DFT results

[rev-vdW-DF2] La2Rh4ZnGa3 (P-4m2): density of states within about 0.4 eV of the Fermi level = 0.492 states/eV per atom
[r²SCAN] TaCoSi (Pnma, #62), Nb_Ta center, 1 in 8: density of states within about 0.4 eV of the Fermi level = 0.401 states/eV per atom
[optPBE-vdW] Ti3Pt2PdZn2Al (Amm2, #38), Mn_Ti center (site 1 of 2), 16.7% Mn: density of states within about 0.4 eV of the Fermi level = 0.736 states/eV per atom, spin polarisation near the Fermi level = 3.55 %, net spin moment of the cell = 2.336 μB, largest spin moment on one atom = 3.316 μB
[PBEsol] FeCoNi4 (Pmm2, #25): density of states within about 0.4 eV of the Fermi level = 1.124 states/eV per atom, spin polarisation near the Fermi level = -55.50 %, largest spin moment on one atom = 2.643 μB
[r²SCAN+SOC] AgAl2Te4 (P-42m), neutral N interstitial, 28-atom cell: density of states within about 0.4 eV of the Fermi level = 0.344 states/eV per atom
[HSE06] CaYRhPd (F-43m), Li substituting for Pd, 1 in 8: density of states within about 0.4 eV of the Fermi level = 0.362 states/eV per atom
[r²SCAN] Y4Ga3Al (Pmm2), neutral Y vacancy (next to 2 Al and 5 Ga), 32-atom cell (remark: doubtful: the average over energy may be far from the value at the Fermi level itself, and can even change the other way): density of states within about 0.4 eV of the Fermi level = 0.720 states/eV per atom
[r²SCAN+SOC] Ba8AuIn2 (C2/m): density of states within about 0.4 eV of the Fermi level = 0.912 states/eV per atom